ωB97X-D3(BJ) run on gaseous GeMe3F⁺, doublet, cation of: fluorotrimethylgermane finished: largest ∠C–Ge–F = 111 °